First-principles data

Task: estimate the rVV10 result for F6NO2P [C2/m, No. 12].
Answer: ΔE_f -1.8 eV per atom

Q: What does LDA give for BaMg2Zn2 [I4/mmm] (remark: doubtful: it includes the strain energy of another functional's geometry)?
A: The ΔE_f is -0.1 eV per atom.

Task: estimate the HSE06 result for Mg2Cd4SeTe5 [P3m1].
Answer: ΔE_f -0.8 eV per atom

Task: estimate the PET-OMAD-S (machine-learned potential) result for Au5Pt3 [R-3m, No. 166].
Answer: ΔE_f 0.0 eV per atom

Task: estimate the r2SCAN result for AgMg2Pt [Fm-3m, No. 225].
Answer: ΔE_f -0.6 eV per atom

Q: What does PBEsol give for NbP2 [C2/m, No. 12]?
A: The ΔE_f is -0.8 eV per atom.

Q: What does LDA give for Pb4SSe2Te [R3m] (remark: doubtful: it includes the strain energy of another functional's geometry)?
A: The ΔE_f is -0.5 eV per atom.

Task: estimate the LDA result for CGe3 [P3m1, No. 156].
Answer: ΔE_f 0.6 eV per atom

Task: estimate the optPBE-vdW result for Pd2AuCu3 [P4/mmm].
Answer: ΔE_f -0.1 eV per atom

Task: estimate the SG4 result for CaLa2RhSr [P4/mmm, No. 123].
Answer: ΔE_f -0.2 eV per atom

Task: estimate the PBEsol result for CaMn2Sn2 [I4/mmm, No. 139].
Answer: ΔE_f -0.1 eV per atom

Task: estimate the RPA@r2SCAN result for beta-BeO.
Answer: ΔE_f -3.1 eV per atom
Experiment gives BeO (hexagonal, P63mc) a formation enthalpy of -610.9 kJ/mol (293 K).

Q: What does vdW-DF3-opt2 give for CdCuLa2Si2 [P-6m2, No. 187]?
A: The ΔE_f is -0.5 eV per atom.

Q: What does PET-MAD-S 1.6 (machine-learned potential) give for ordered In0.75Al0.25P0.75As0.25 [Amm2, No. 38]?
A: The ΔE_f is -0.4 eV per atom.

Q: What does PBEsol give for HfNb5C3N3 [P3m1]?
A: The ΔE_f is -1.0 eV per atom.

Q: What does r2SCAN+D3(BJ)+SOC give for AlCl4Cu [I-4, No. 82]?
A: The ΔE_f is -1.4 eV per atom.

Q: What does HSE06 give for AuInSn [R-3m, No. 166]?
A: The ΔE_f is -0.2 eV per atom.

Q: What does r2SCAN+rVV10 give for CoGa2V [P4/mmm, No. 123]?
A: The ΔE_f is -0.2 eV per atom.

Q: What does PBEsol give for BaPtGa3 [I4mm]?
A: The ΔE_f is -0.7 eV per atom.

Q: What does r2SCAN+D3(BJ) give for As3S6Sc [R3m, No. 160]?
A: The ΔE_f is -0.7 eV per atom.

Q: What does optB88-vdW give for Cl6Na2SnZn [R3, No. 146] (remark: doubtful: it includes the strain energy of another functional's geometry)?
A: The ΔE_f is -1.6 eV per atom.

Task: estimate the LDA result for BaSc2Ag3 [P4/mmm] (remark: doubtful: it includes the strain energy of another functional's geometry).
Answer: ΔE_f -0.2 eV per atom

Q: What does PBEsol+D3(BJ) give for In3GaAl2As6 [P-4m2] (remark: doubtful: it includes the strain energy of another functional's geometry)?
A: The ΔE_f is -0.2 eV per atom.

Q: What does PBEsol give for GeO6Sc2Zn [R-3, No. 148]?
A: The ΔE_f is -2.5 eV per atom.

Q: What does HSE06 give for AgAlZr2 [I4/mmm, No. 139] (remark: doubtful: it includes the strain energy of another functional's geometry)?
A: The ΔE_f is -0.2 eV per atom.

Q: What does r2SCAN+D3(BJ) give for AuLuSTe [R-3m, No. 166]?
A: The ΔE_f is -1.2 eV per atom.

Q: What does r2SCAN give for NbNi4Rh [F-43m, No. 216]?
A: The ΔE_f is -0.3 eV per atom.

Task: estimate the r2SCAN-L result for Al3CN2Zr6 [C2/m, No. 12] (remark: doubtful: it includes the strain energy of another functional's geometry).
Answer: ΔE_f -1.0 eV per atom

Q: What does WC give for ReIr5 [Cmmm] (remark: doubtful: it includes the strain energy of another functional's geometry)?
A: The ΔE_f is -0.1 eV per atom.

Task: estimate the AM05 result for As2Ga2InP [Imm2, No. 44] (remark: doubtful: it includes the strain energy of another functional's geometry).
Answer: ΔE_f -0.3 eV per atom

Q: What does PBEsol give for In3Ga3P5Bi [Cm]?
A: The ΔE_f is -0.2 eV per atom.

Q: What does HSE06 give for Zr6PtAl2 [P-62m]?
A: The ΔE_f is -0.6 eV per atom.